Simulation summary

When WMoPt$_{3}$Al$_{7}$ intermetallic [P312, No. 149] is calculated with PBE, the DOS within ~0.4 eV of E$_{F}$ is 0.443 states/eV per atom.